Computed values

We ran r²SCAN on Cd₃BeS₄ (P4̄3m, #215) (temp. 600 K) and found that its median free path (heat carriers) is 50 nm, its median speed (heat carriers) is 2.1 km/s and its median lifetime (heat carriers) is 16 ps.
We ran r2SCAN and r2SCAN+rVV10 on BaSrZnS3 (Pnma) and found that its static permittivity is 11.4.
We ran r2SCAN+U on KVOF₃ (Pnma, #62) (temp. 300 K) and found that its median speed (heat carriers along the worst direction) is 2.0 km/s and its median lifetime (heat carriers along the worst direction) is 4.8 ps.
We ran r²SCAN on B2 HoRh and found that its electron phonon coupling lambda is 0.11, its three lowest branches share of lambda is 70 %, its superconducting temperature without 4f moments is 0.00 K, its superconducting temperature anisotropic without 4f moments is 0.00 K, its Sommerfeld coefficient with phonon enhancement is 2.3 mJ/(K² mol of formula units) and its states of both spins at Fermi level is 0.43 per eV per atom.
When rock-salt YSb (Fm-3m) is calculated with r²SCAN, the plasma energy is 2.1 eV, the root mean square Fermi speed is 0.69 ×10⁶ m/s, the coupling weighted logarithmic mean phonon energy is 15 meV, the coupling weighted root mean square phonon energy is 18 meV, the lambda times mean square phonon energy is 27 meV² and the phonon energy below which half of lambda lies is 19 meV.
We ran r2SCAN+rVV10 on Ge₄Te₃S (P2/c, #13) and found that its energy of formation is -0.05 eV/atom.
When Y₆NiSi₂S₁₄ (P3, #143) (temp. 600 K) is calculated with r²SCAN, the frequency below which heat is carried in 100 nm grains (50%) is 47 cm-1 and the frequency below which heat is carried in 100 nm grains (90%) is 110 cm-1.
When holes in Al₂SbP (P4̄m2, #115) is calculated with r2SCAN+SOC (remark: The undoped crystal's own electrons and holes change the coefficient by 10 μV/K or more up to 10¹⁸ per cm³ at 900 K, and the second set's often at heavier doping and lower temperature too. Those values hang on the gap, and on giving electrons and holes the same relaxation time. r2SCAN usually makes a gap too narrow. HSE06 gives these bands a gap of 1.05 eV), the Seebeck coefficient at 300 K (doping 1e+18 per cm³) is 359 μV/K, the Seebeck coefficient at 300 K (doping 1e+19 per cm³) is 187 μV/K, the Seebeck coefficient at 300 K (doping 1e+20 per cm³) is 101 μV/K and the Seebeck coefficient at 300 K (doping 1e+21 per cm³) is 54 μV/K.
We ran r2SCAN+SOC on electrons in Cs₂Hg₃Sn₂S₈ (P1̄, #2) and found that its highest power factor over relaxation time (300 K) is 2.5 ×10¹⁰ W/(m K² s), its highest power factor over relaxation time (600 K) is 6.6 ×10¹⁰ W/(m K² s) and its highest power factor over relaxation time (900 K) is 12 ×10¹⁰ W/(m K² s).
We ran r2SCAN+SOC on holes in In₈As₇P (F4̄3m, #216) (remark: The undoped crystal's own electrons and holes change the coefficient by 10 μV/K or more up to 10¹⁸ per cm³ at 300 K, up to 10¹⁹ at 600 K and up to 10¹⁹ at 900 K, and the second set's often at heavier doping and lower temperature too. Those values, of which some even have their sign reversed, hang on the gap, and on giving electrons and holes the same relaxation time. r2SCAN usually makes a gap too narrow. HSE06 gives these bands a gap of 0.47 eV) and found that its highest power factor over relaxation time (with a coefficient of at least 100 microvolt per K, 300 K) is 5.8 ×10¹⁰ W/(m K² s) and its highest power factor over relaxation time (with a coefficient of at least 100 microvolt per K, 600 K) is 27 ×10¹⁰ W/(m K² s).
We ran HSE06+SOC on electrons in HfZrON₂ (I4mm, #107) and found that its Seebeck coefficient at 900 K (doping 1e+18 per cm³) is -599 μV/K, its Seebeck coefficient at 900 K (doping 1e+19 per cm³) is -401 μV/K, its Seebeck coefficient at 900 K (doping 1e+20 per cm³) is -204 μV/K and its Seebeck coefficient at 900 K (doping 1e+21 per cm³) is -42 μV/K.
When TeSe₂ (C2, #5) (temp. 300 K) is calculated with r2SCAN+rVV10, the frequency below which heat is carried (50%) is 35 cm-1 and the frequency below which heat is carried (90%) is 65 cm-1.